First-principles data

compound  case  theory  remark  co-adsorption energy of the two reactant molecules (negative if bound) [eV]
amorphous SiO2 with 1.4 free OH per nm²  etch step (*O)SiF3 + HF(g) + H2O(g) → *OH + H2O(g) + SiF4(g) (HF breaking the last Si-O back bond, with H2O as the proton's relay; once the site has reacted with 2 HF), at the Si that starts bonded to F at 1.56, F at 1.57, F at 1.58 and O at 1.59 Å, whose 1.59 Å bond breaks, 1.45 nm² cell  RPBE//r²SCAN+rVV10  not checked against measurements; one patch of a glass that a learned potential made; one site of one small amorphous model; the surface is metastable, as it has a lower form  -0.94